We ran DD-RSH-CAM on Bi substituting for Al in monoclinic ScAl7N8 (Cm) (ordered compound, not a random alloy, Wyckoff site 2a, 4 × N at d_avg = 1.91 Å) and found that its minimum Bi–N interatomic distance in charge state -1 is 2.31 angstrom, its off-center displacement of Bi (charge state -1) is 0.22 angstrom, its minimum Bi–N interatomic distance in charge state -2 is 2.32 angstrom, its off-center displacement of Bi (charge state -2) is 0.38 angstrom, its minimum Bi–N interatomic distance in charge state -4 is 2.31 angstrom and its off-center displacement of Bi (charge state -4) is 0.39 angstrom.